pristine surface of amorphous Al2O3, intact adsorbed NH3, adsorbate coverage of 0.90 per nm² by r2SCAN on r2SCAN+rVV10 geometries (remark: one small patch, and a learned potential made the glass) → shift of the vacuum level by the adsorbate (relative to the adsorbate-free surface) -1.31 eV
In–O bond-breaking reaction of the In2O3 model cluster In(OH)2(H2O)-OIn(OH)2(H2O) with HO2⁻ (O–O bond retained) in water, with 3 extra explicit water molecules and 1 M etchant, route where the new group first attaches to the metal by r2SCAN-D4/SMD//B3LYP-D4 (remark: this method missed its lab check; the metal has fewer neighbors than in many solids, so may react far more easily than its film; the metal may hold too few waters; ωB97M-V's barriers on metals are below measured ones; forms with a further bridge, which can be much lower, were left out) → Gibbs energy barrier at 25 °C (largest rise from the reactants or any minimum reached first) 32.9 kJ/mol, log10 of the Eyring rate per bond in s⁻¹ (25 °C, 1 mol/L of etchant) 7.0